{"formula": "free-standing α-Al2O3 in the corundum structure (R-3c, (11-20) slab, thickness = 6 cation layers)", "case": "orientation given for a 4.8 × 4.8 × 13.0 Å bulk cell, each surface carrying 4 adsorbed H2O per 36 Å²", "xc": "PBEsol on r2SCAN+rVV10 geometries", "remark": "not checked against measurements", "energy relative to the bulk α (corundum, R-3c) phase and free H2O at 0 K [meV per cation]": -104.3}